formula & symmetry & case & theory & remark & surface energy [J m-2] \\
\hline
Cd$_5$S$_4$Se & R3m & (11$\bar{2}$0) surface plane, film thickness 4.2 Å & PET-OMAD-S (machine-learned potential) & - & 0.3 \\
orthorhombic Cd$_2$SnO$_4$ & - & (010) surface plane, film thickness 14.9 Å & PBE+D3(BJ) & doubtful: it includes the strain energy of another functional's geometry & 1.2 \\
SnSiO4 & C2221 & (110) surface, 5.1 Å film & SevenNet-0 (machine-learned potential) & - & 0.4 \\
D0a NbNi$_3$ & - & (100) surface plane, film thickness 4.3 Å & r²SCAN & doubtful: it includes the strain energy of another functional's geometry & 2.4 \\